Computed values

compound & symmetry & case & functional & result \\
\hline
KReO4 & I41/a, No. 88 & temperature: 300 & r2SCAN & lattice contribution to the thermal conductivity at room temperature, maximized over direction (Boltzmann equation, r2SCAN functional) 0.99 W/(m·K); isotope-pure κph at room temperature, averaged over directions (BTE, r2SCAN) 0.96 W/(m·K); four-phonon contribution to the total scattering rate of heat-carrying phonons at room temperature (BTE, r2SCAN) 19 %; phonon mean free path at which the normalized cumulative κL reaches 0.5 (BTE with r2SCAN, T = 300 K) 11.5 nm \\
Rb2Pt3Se4 & Fmmm, No. 69 & temperature: 300 & r2SCAN+rVV10 & lattice contribution to the thermal conductivity at room temperature, maximized over direction (Boltzmann equation, r2SCAN functional) 2.04 W/(m·K); 300 K lattice thermal conductivity (LTC) in the lowest-κ direction from r2SCAN Boltzmann transport calculations 0.55 W/(m·K); κph anisotropy ratio (max/min, 300 K, r2SCAN-BTE) 3.73; isotope-pure κph at room temperature, averaged over directions (BTE, r2SCAN) 1.52 W/(m·K); average frequency-normalised phonon broadening at room temperature from r2SCAN including dispersion interactions 1.7 %; relative coherence contribution to the lattice thermal conductivity at room temperature (dispersion-corrected r2SCAN) 6 % \\
CsYS2 & P63/mmc, No. 194 & temperature: 300 & r2SCAN & lattice contribution to the thermal conductivity at room temperature, maximized over direction (Boltzmann equation, r2SCAN functional) 4.33 W/(m·K); smallest principal value of the lattice thermal conductivity tensor at room temperature calculated with the r²SCAN functional 2.76 W/(m·K); lattice thermal conductivity anisotropy κ_max/κ_min at room temperature (r2SCAN) 1.6; isotope-pure κph at room temperature, averaged over directions (BTE, r2SCAN) 3.82 W/(m·K); mean fractional phonon linewidth ⟨Γ/ω⟩ at room temperature from r²SCAN 1.4 %; four-phonon contribution to the total scattering rate of heat-carrying phonons at room temperature (BTE, r2SCAN) 9 % \\
YNb3S6 & Cm & temperature: 300 & r2SCAN & lattice contribution to the thermal conductivity at room temperature, maximized over direction (Boltzmann equation, r2SCAN functional) 15.68 W/(m·K); smallest principal value of the lattice thermal conductivity tensor at room temperature calculated with the r²SCAN functional 5.77 W/(m·K); lattice thermal conductivity anisotropy κ_max/κ_min at room temperature (r2SCAN) 2.7; isotope-pure κph at room temperature, averaged over directions (BTE, r2SCAN) 11.83 W/(m·K); mean fractional phonon linewidth ⟨Γ/ω⟩ at room temperature from r²SCAN 0.4 %; four-phonon contribution to the total scattering rate of heat-carrying phonons at room temperature (BTE, r2SCAN) 3 % \\
CaZn2P2 & P-3m1, No. 164 & - & r2SCAN & lattice contribution to the thermal conductivity at room temperature, maximized over direction (Boltzmann equation, r2SCAN functional) 7.08 W/(m·K); phonon mean free path at which the normalized cumulative κL reaches 0.5 (BTE with r2SCAN, T = 300 K) 49.4 nm; isotope-pure κph at room temperature, averaged over directions (BTE, r2SCAN) 6.53 W/(m·K); four-phonon contribution to the total scattering rate of heat-carrying phonons at room temperature (BTE, r2SCAN) 7 % \\
NaZnAs & P4/nmm, No. 129 & temperature: 300 & r2SCAN & lattice contribution to the thermal conductivity at room temperature, maximized over direction (Boltzmann equation, r2SCAN functional) 3.11 W/(m·K); isotope-pure κph at room temperature, averaged over directions (BTE, r2SCAN) 2.65 W/(m·K); mean fractional phonon linewidth ⟨Γ/ω⟩ at room temperature from r²SCAN 2.7 %; four-phonon contribution to the total scattering rate of heat-carrying phonons at room temperature (BTE, r2SCAN) 11 %; phonon mean free path at which the normalized cumulative κL reaches 0.5 (BTE with r2SCAN, T = 300 K) 7.8 nm \\
Rb5TaCu2P4 & P21/c, No. 14 & - & r2SCAN & lattice contribution to the thermal conductivity at room temperature, maximized over direction (Boltzmann equation, r2SCAN functional) 0.59 W/(m·K); phonon mean free path at which the normalized cumulative κL reaches 0.5 (BTE with r2SCAN, T = 300 K) 7.0 nm; isotope-pure κph at room temperature, averaged over directions (BTE, r2SCAN) 0.43 W/(m·K); four-phonon contribution to the total scattering rate of heat-carrying phonons at room temperature (BTE, r2SCAN) 10 % \\
AlRhO3 & P63/mmc, No. 194 & temperature: 300, grain: 20 & r2SCAN & lattice contribution to the thermal conductivity at room temperature, maximized over direction (Boltzmann equation, r2SCAN functional) 128.35 W/(m·K); 300 K lattice thermal conductivity (LTC) in the lowest-κ direction from r2SCAN Boltzmann transport calculations 40.10 W/(m·K); κph anisotropy ratio (max/min, 300 K, r2SCAN-BTE) 3.20; isotope-pure κph at room temperature, averaged over directions (BTE, r2SCAN) 99.07 W/(m·K); average frequency-normalised phonon linewidth at room temperature (Boltzmann transport, r2SCAN) 0.4 %; r2SCAN BTE coherent share of κ_lat at room temperature 0.0 % \\